Crystal & Symmetry & Functional & Result \\
\hline
B4C4V7 & Immm, no. 71 & r²SCAN & shear modulus 223 GPa; Young's modulus 535 GPa; Poisson ratio 0.20; density 5.67 g/cm³; hydrostatic bulk modulus 299 GPa; universal anisotropy index 0.09 \\
BaIn2Pd3 & Cmcm, no. 63 & r²SCAN & mean Bader basin volume (Ba) 28.8 Å³; mean Bader basin volume (Pd) 23.8 Å³; mean Bader basin volume (In) 20.1 Å³ \\